First-principles data

| compound | symmetry | theory | shear modulus [GPa] | Young's modulus [GPa] |
|---|---|---|---|---|
| ScTeI | No. 59 | r2SCAN+D4 | 16 | 38 |